AuSn₄Sb (No. 166) was studied in DFT (PBEsol), where its enthalpy of formation equals -0.03 eV per atom.

ZrTiSi (No. 129) ((1+1) SL) was studied in AM05 (remark: doubtful: it includes the strain energy of another functional's geometry), where its enthalpy of formation equals -0.50 eV per atom.

Ta5V5Cu2 (Pmmm) (1 + 1 superlattice) was studied in DFT-LDA (remark: doubtful: it includes the strain energy of another functional's geometry), where its enthalpy of formation equals 0.15 eV per atom.

ordered W₀.₅Mo₀.₅Rh (No. 123) was studied in DFT-LDA (remark: doubtful: it includes the strain energy of another functional's geometry), where its enthalpy of formation equals -0.19 eV per atom.

MnCoPtGa (No. 216) was studied in DFT (PBEsol), where its enthalpy of formation equals -0.36 eV per atom.

WCo (No. 51) was studied in RPA@r2SCAN, where its enthalpy of formation equals 0.15 eV per atom.

Within r2SCAN meta-GGA, Mo4Co2CuNi (Pmm2) (2 + 2 superlattice) is found to have an enthalpy of formation of 0.16 eV per atom.

Zr₈Rh₂FeNi (No. 89) ((1+1) SL) was studied in DFT-LDA (remark: doubtful: it includes the strain energy of another functional's geometry), where its enthalpy of formation equals -0.40 eV per atom.

HfCrCu6 (P4/mmm) (1 + 1 superlattice) was studied in DFT-LDA (remark: doubtful: it includes the strain energy of another functional's geometry), where its enthalpy of formation equals 0.24 eV per atom.

OsAl₂ (No. 62) was studied in revTPSS (remark: doubtful: it includes the strain energy of another functional's geometry), where its enthalpy of formation equals -0.42 eV per atom.

ordered Hf₀.₅Ti₀.₅PdNiAl (No. 31) ((2+2) SL) was studied in MACE-MPA-0 (machine-learned potential) (remark: doubtful: it relaxed to a cell whose proportions differ from the given one's by over 8%), where its enthalpy of formation equals -0.68 eV per atom.

Cs₂BiSbS₄ (No. 160) ((1+1) SL) was studied in r2SCAN meta-GGA, where its enthalpy of formation equals -0.83 eV per atom.